- ZnS (P6₃mc), -1.6% biaxial strain in the (0001) plane: r²SCAN strain normal to the (0001) plane 0.986 %
- YBiIn2O6 (P-3m1), +1.5% biaxial strain in the (0001) plane: GGA-PBEsol strain normal to the (0001) plane -1.777 %
- RuCo₃Si₄ (R3), -0.75% biaxial strain in the (0001) plane: GGA-PBE strain normal to the (0001) plane 0.599 %
- InGaAs₂ (P3m1), +0.8% biaxial strain in the (0001) plane: r²SCAN strain normal to the (0001) plane -0.342 %
- Ga3P2Sb (P3m1), -1% biaxial strain in the (0001) plane: r²SCAN strain normal to the (0001) plane 0.433 %
- Mn₂Ir₄HgGe (R3̄m), +1.5% biaxial strain in the (0001) plane: GGA-PBE strain normal to the (0001) plane -1.196 %
- Al2SeS (P3m1), +3% biaxial strain in the (0001) plane: r2SCAN+D3(BJ) strain normal to the (0001) plane -1.730 %
- Na₆S₅O (P31m), -1% biaxial strain in the (0001) plane: GGA-PBEsol strain normal to the (0001) plane 0.311 %
- LuRu₃B₂ (P6/mmm), +3% biaxial strain in the (0001) plane: r²SCAN strain normal to the (0001) plane -1.855 %
- Ag₃AsO₃ (R3c), -2% biaxial strain in the (0001) plane: GGA-PBEsol strain normal to the (0001) plane 2.287 %
- AgCuCl₂ (P3m1), +3.6% biaxial strain in the (0001) plane: GGA-PBE strain normal to the (0001) plane -3.465 %
- 24R-SiC, -1% biaxial strain in the (0001) plane: GGA-PBEsol strain normal to the (0001) plane 0.216 %
- Cd₂SeTe (R3m), -3.6% biaxial strain in the (0001) plane: GGA-PBEsol strain normal to the (0001) plane 3.247 %
- Ti2NbTa2C5 (R3m), -1% biaxial strain in the (0001) plane: GGA-PBE strain normal to the (0001) plane 0.639 %
- CaCu5-type YCo₅, -0.5% biaxial strain in the (0001) plane: GGA-PBEsol strain normal to the (0001) plane 0.397 %
- BaAg₂Ga (R3̄m), +1% biaxial strain in the (0001) plane: GGA-PBEsol strain normal to the (0001) plane -0.690 %
- SrZrN2 (R-3m), -1.6% biaxial strain in the (0001) plane: DFT-LDA strain normal to the (0001) plane 0.737 %
- SnSi₇ (R3m), -2% biaxial strain in the (0001) plane: GGA-PBE strain normal to the (0001) plane 0.992 %
- ZnGePAs (R3m), -1% biaxial strain in the (0001) plane: GGA-PBE strain normal to the (0001) plane 0.544 %
- Ga₄TeSeS₂ (P3m1), +1.6% biaxial strain in the (0001) plane: PBE+D3(BJ) strain normal to the (0001) plane -1.096 %
- ZnSnN₂ (R3m), -2% biaxial strain in the (0001) plane: r²SCAN strain normal to the (0001) plane 1.256 %
- SiP₂O₇ (P6₃/m), -1% biaxial strain in the (0001) plane: GGA-PBEsol strain normal to the (0001) plane 0.287 %
- WMoN₂ (P3̄m1), +3.6% biaxial strain in the (0001) plane: GGA-PBEsol strain normal to the (0001) plane -2.179 %
- wurtzite AlSb (P63mc), +0.8% biaxial strain in the (0001) plane: GGA-PBEsol strain normal to the (0001) plane -0.391 %